Computed values

| formula | symmetry | theory | result |
|---|---|---|---|
| Li2AgAuHfS4 | #23 | DFT (LDA) | computed smallest direct gap 1.841 eV |
| NbCoGa2 | #123 | DFT-r2SCAN | magnetic moment 0.15 μB per atom |